Computed values

Calculations on a substitutional La impurity at the Si site in cubic Ni3Si [Pm-3m] (chemical potentials bounded by the elemental phases or spontaneous vacancy formation, competing compounds not considered) with RPBE on r2SCAN geometries (remark: not checked against measurements) yield a solution energy of La under Ni-rich conditions, relative to bulk La of 1.29 eV and a solution energy of La under Si-rich conditions, relative to bulk La of 2.99 eV. Calculations on a substitutional Ir impurity at the Si site in hexagonal NbSi2 [P6222] with RPBE on r2SCAN geometries (remark: not checked against measurements) yield a heat of solution of iridium (references: bulk Ir and bulk Si) of 1.24 eV.